DFT results

Q: What does EAM (force field) give for the Al6Ag (101) surface (I4/mmm, tetragonal) (8.6 Å film)?
A: The surface formation energy is 1.06 J/m².

Q: What does r2SCAN give for the NiPdF2 (11-20) surface (R-3m, rhombohedral) (7.1 Å film) (remark: doubtful: it includes the strain energy of another functional's geometry)?
A: The surface formation energy is 0.74 J/m².

Task: estimate the HISS result for the CoRhHfSc (110) surface (F-43m, cubic) (4.5 Å film) (remark: doubtful: it includes the strain energy of another functional's geometry).
Answer: surface formation energy 1.95 J/m²

Task: estimate the TM result for the Cd2BaLi2Ge2 (10-11) surface (R-3m, rhombohedral) (11.7 Å film) (remark: doubtful: it includes the strain energy of another functional's geometry).
Answer: surface formation energy 0.85 J/m²